First-principles data

compound & space group & case & functional & remark & result \\
\hline
Ti$_{3}$VC$_{3}$ & Cmcm & - & HSE & - & N(E) within ~0.4 eV of E$_{F}$ 0.310 states/eV per atom \\
ordered In$_{0.375}$Al$_{0.625}$P$_{0.75}$As$_{0.25}$ & R3m & on the lattice of In3Ga5P6As2 & HSE & - & calculated direct band gap 1.771 eV \\
FeIrPtGa & F-43m & on the lattice of FeIrNiGa & GGA-PBEsol & - & N(E) within ~0.2 eV of E$_{F}$ 1.017 states/eV per atom; avg. Fermi velocity v$_{F}$ 2.275 10⁵ m/s; spin polarisation near the Fermi level -76.36 %; highest spin moment of any atom 2.825 μB \\
ordered Hf$_{1.5}$Zr$_{0.5}$P$_{2}$O & Amm2 & - & GGA-PBEsol & - & mean atomic volume 25.3 Å^3/atom \\
Pt$_{2}$Li$_{3}$ & I4/mmm & - & OFR2 & - & mean atomic volume 14.3 Å^3/atom \\
ordered Zn$_{0.875}$Mg$_{0.125}$Se$_{0.875}$Te$_{0.125}$ & P3m1 & - & r²SCAN & - & formation energy -0.87 eV per atom \\
NbPtCu$_{4}$ & F-43m & +2.4% biaxial strain in the (001) plane & GGA-PBEsol & - & mean atomic volume 13.1 Å^3/atom \\
TiNbO$_{4}$ & I-4m2 & +6.75% shear strain between [100] and [001] & SCAN & - & magnetic moment 0.13 μB per atom \\
Cu$_{2}$CdSnS$_{2}$Se$_{2}$ & Fmm2 & - & r²SCAN & - & calculated energy band gap 0.20 eV \\
Ac$_{2}$HfN$_{2}$O$_{2}$ & I4/mmm & - & SevenNet-0 (machine-learned potential) & without LO-TO splitting & ω$_{max}$(Γ) 541 cm^-1 \\
Ga2TeSe & P-3m1 & - & r²SCAN & doubtful: it includes the strain energy of another functional's geometry & formation energy -0.54 eV per atom \\
Sr$_{3}$PbSn$_{2}$O$_{9}$ & P-3m1 & at 8 GPa & HSE & - & calculated energy band gap 2.59 eV \\
CuAl$_{2}$O$_{4}$ spinel & - & - & r²SCAN & - & N(E) within ~0.4 eV of E$_{F}$ 0.424 states/eV per atom; spin polarisation near the Fermi level -96.63 %; highest spin moment of any atom 0.666 μB \\
In8Al2AsPSb8 & C222 & - & r²SCAN & - & a 6.368 Å; b lattice parameter 31.86 Å; cell length c 6.368 Å; density ρ 5.277 g/cm³; mean nearest-neighbor separation 2.723 Å \\
N & P6$_{3}$/mmc & at 1.5 GPa & DFT-LDA & - & conduction-band effective mass 1.30 m_e \\
RhIn$_{2}$ & Fmmm & - & r²SCAN & - & bulk modulus B$_{0}$ 106 GPa \\
Rh2Al3 & P-3m1 & - & HSE12s & - & N(E) within ~0.2 eV of E$_{F}$ 0.472 states/eV per atom \\
Mg$_{2}$LaZnSb$_{3}$ & P6$_{3}$/mmc & - & PET-OMAD-S+D3(BJ) (machine-learned potential) & without LO-TO splitting & ω$_{max}$(Γ) 294 cm^-1 \\
RbNaCdTe$_{2}$ & C2 & - & MACE-MPA-0 (machine-learned potential) & - & mean atomic volume 36.9 Å^3/atom \\
Cs$_{2}$Rb$_{2}$AuBr$_{2}$Cl & P2/m & - & HSE & doubtful & conduction-band effective mass 0.64 m_e \\
La$_{3}$Au$_{2}$Pb$_{4}$ & C2/m & - & GGA-PBEsol & without LO-TO splitting & ω$_{max}$(Γ) 135 cm^-1 \\
ordered Ge$_{1.5}$Si$_{1.5}$N$_{4}$ & R3 & - & G0W0+BSE & - & 589 nm refractive index with excitonic contributions included 2.247 \\
Co$_{2}$AuSn & P4/mmm & - & WC & - & N(E) within ~0.2 eV of E$_{F}$ 0.760 states/eV per atom; avg. Fermi velocity v$_{F}$ 2.099 10⁵ m/s; spin polarisation near the Fermi level -62.87 %; highest spin moment of any atom 0.652 μB \\
MgPb$_{3}$Sn$_{2}$Te$_{6}$ & P3m1 & - & PET-OMat-S (machine-learned potential) & without LO-TO splitting & ω$_{max}$(Γ) 200 cm^-1 \\